Calculated properties

When Rb3Sc3TeSe5 in Cm, #8 is calculated with DFT (LDA) (remark: doubtful), the CBM effective mass is 0.66 m_0.

We ran TASK on NaKO in R3m, #160 and found that its CBM effective mass is 0.51 m_0.

When SrAs2Se2S2 in P1, #1 is calculated with DFT-PBEsol, the CBM effective mass is 0.27 m_0.

When BeAg2PbSe4 in I-4, #82 is calculated with HISS+SOC, the CBM effective mass is 0.14 m_0.

We ran DFT-HSE06 on ordered Cd0.25Zn0.75Se0.25Te0.25S0.5 in Pmm2, #25 and found that its CBM effective mass is 0.16 m_0.

When Ga2Al2N3P in Cmm2, #35 is calculated with LAK, the CBM effective mass is 0.25 m_0.

We ran DFT-PBEsol on K2SnSeTe in P21/m and found that its CBM effective mass is 0.33 m_0.

We ran DFT (LDA) on Y2S2Se in Immm, #71 and found that its CBM effective mass is 0.41 m_0.

We ran mBJ on KGaO2 (potassium metagallate) in P-3m1, #164 and found that its CBM effective mass is 0.42 m_0.

When ordered Sn0.25Ge0.375Si0.375 in Cm, #8 is calculated with DFT-HSE06, the CBM effective mass is 0.20 m_0.

We ran TASK on Sr2AgCuO4 in C2/m, #12 (remark: doubtful) and found that its CBM effective mass is 1.22 m_0.

We ran DFT-r2SCAN on ordered ZnAl0.5In1.5O4 in R-3m, #166 and found that its CBM effective mass is 0.25 m_0.

When Mg5VO6 in C2/m, #12 is calculated with r2SCAN+rVV10, the CBM effective mass is 0.36 m_0.

We ran DFT-r2SCAN on Ag2HgSiSSe3 in Cm and found that its CBM effective mass is 0.14 m_0.

When ordered MgSn0.5Ge0.5S3 in R3, #146 is calculated with MS2, the CBM effective mass is 0.21 m_0.

We ran DFT-PBEsol on ScTlSnBr6 in P312 and found that its CBM effective mass is 2.56 m_0.

When ZnSnTeO6 in P312, #149 is calculated with PBEsol+D3(BJ)+U, the CBM effective mass is 0.23 m_0.

When NaRa2O6Br in Fm-3m, #225 is calculated with r2SCAN+D3(BJ), the CBM effective mass is 0.47 m_0.

We ran DFT-HSE06 on Be2Ge2PBi2As in P1 and found that its CBM effective mass is 0.27 m_0.

When ordered AgGa0.5Al0.5O2 in I-4, #82 is calculated with DFT-HSE06, the CBM effective mass is 0.33 m_0.

When Ba3Sb2 (tribarium diantimonide) in P-3m1, #164 is calculated with DFT-r2SCAN, the CBM effective mass is 0.40 m_0.

When InSiS3 in C2/m, #12 is calculated with HSE06+D3(BJ), the CBM effective mass is 0.54 m_0.

When SrPbF4 in R-3m is calculated with PBEsol+D3, the CBM effective mass is 0.59 m_0.

We ran DFT-PBEsol on Sr3Ca2ZnN3Cl3 in Cm and found that its CBM effective mass is 0.32 m_0.